We ran r2SCAN+rVV10 on a hexagonal Mo₂GaC(0001)/tetragonal SnO₂(100) stack (remark: this method failed a lab check: work of separation) and found that its interfacial work of separation is 3.48 J/m2.